Computed values

KAgBr2 (space group P-3m1, #164), -0.75% equibiaxial strain in (0001) | PBEsol | static dielectric constant 8.0